Calculated properties

compound & symmetry & case & functional & remark & result \\
\hline
rhombohedral GaAl6P7 & R3 & neutral Al monovacancy (site 2 of 2), supercell size: 28 atoms & HSE06 & - & calculated largest E_g near the Fermi energy 1.137 eV; calculated E_LUMO − E_HOMO 0.903 eV; M_tot per cell 3 Bohr magnetons; highest spin moment of any atom 0.296 Bohr magnetons \\
Mg2Cd3ZnTe6 & P-4m2 & neutral Mg vacancy, 24-atom cell & HSE06 & doubtful: the moment doesn't fit the electron count, so bands are partly filled on this k-mesh & calculated largest E_g near the Fermi energy 1.513 eV; calculated E_LUMO − E_HOMO 0.000 eV; M_tot per cell 1.25 Bohr magnetons; highest spin moment of any atom 0.245 Bohr magnetons \\
In2Ga2SeTe3 & P3m1 & neutral Se vacancy, 32-atom cell & HSE06+D3(BJ) & - & calculated largest E_g near the Fermi energy 0.420 eV; calculated E_LUMO − E_HOMO 0.420 eV \\
tetragonal Zn2SnGeP4 & I-4 & Cd atom occupying a Zn lattice site (site 2 of 2), substitution level 1/10 & HSE06 & - & calculated largest E_g near the Fermi energy 1.923 eV; calculated E_LUMO − E_HOMO 1.923 eV \\
triclinic Cd2HgZnS4 & P1 & - & HSE06 & - & calculated largest E_g near the Fermi energy 1.697 eV; calculated E_LUMO − E_HOMO 1.697 eV \\
PbFe2HfO6 & Amm2 & H substituting for O (next to 1 Fe and 1 Hf), 16.7% H & TPSSh & not the ground state & calculated largest E_g near the Fermi energy 1.369 eV; calculated E_LUMO − E_HOMO 1.369 eV; M_tot per cell 9 Bohr magnetons; highest spin moment of any atom 4.010 Bohr magnetons \\
monoclinic CsRbTe3 & Cc & As atom occupying a Te lattice site (5-fold site), substitution level 1/18 & HSE06 & - & calculated largest E_g near the Fermi energy 0.873 eV; calculated E_LUMO − E_HOMO 0.873 eV; M_tot per cell 1 Bohr magnetons; highest spin moment of any atom 0.270 Bohr magnetons \\
SnZnO2 & P-1 & neutral Sn vacancy (4-fold site), 32-atom cell & r²SCAN+rVV10 & - & calculated largest E_g near the Fermi energy 1.077 eV; calculated E_LUMO − E_HOMO 1.077 eV \\
La3Y2ScO9 & Cm & Zr substituting for Y (site 2 of 2), 1 in 4 & HSE06 & - & calculated largest E_g near the Fermi energy 3.926 eV; calculated E_LUMO − E_HOMO 1.115 eV; M_tot per cell 1 Bohr magnetons; highest spin moment of any atom 0.044 Bohr magnetons \\
orthorhombic BaCaZnTe3 & Cmcm & neutral Ba monovacancy, supercell size: 36 atoms & HSE06 & - & calculated largest E_g near the Fermi energy 2.093 eV; calculated E_LUMO − E_HOMO 0.000 eV \\
cubic NaMoTl2F6 & Fm-3m & Sn atom occupying a Tl lattice site, substitution level 1/8 & PBEsol0 & doubtful: the moment doesn't fit the electron count, so bands are partly filled on this k-mesh & calculated largest E_g near the Fermi energy 2.573 eV; calculated E_LUMO − E_HOMO 0.000 eV; M_tot per cell 11.75 Bohr magnetons; highest spin moment of any atom 1.958 Bohr magnetons \\
β-CdC2O4 & - & Si atom occupying a C lattice site, with 12.5% silicon & r2SCAN & - & calculated largest E_g near the Fermi energy 3.191 eV; calculated E_LUMO − E_HOMO 3.191 eV \\
Fr2AgAuCl6 & I4/mmm & - & DD-RSH-CAM & - & calculated largest E_g near the Fermi energy 2.132 eV; calculated E_LUMO − E_HOMO 1.804 eV \\
orthorhombic In4Ga3P6As & Imm2 & S atom occupying a P lattice site (site 6 of 6), substitution level 1/12 & HSE06 & - & calculated largest E_g near the Fermi energy 1.295 eV; calculated E_LUMO − E_HOMO 0.000 eV \\
Li2MnTeO6 & C2 & neutral Li vacancy (6-fold site), 30-atom cell & HSE06 & - & calculated largest E_g near the Fermi energy 3.127 eV; calculated E_LUMO − E_HOMO 0.275 eV; M_tot per cell 8 Bohr magnetons; highest spin moment of any atom 2.735 Bohr magnetons \\
monoclinic Al5P2As2Sb & Cm & Ge atom occupying a P lattice site (site 1 of 2), substitution level 1/10 & HSE06 & - & calculated largest E_g near the Fermi energy 1.280 eV; calculated E_LUMO − E_HOMO 0.000 eV \\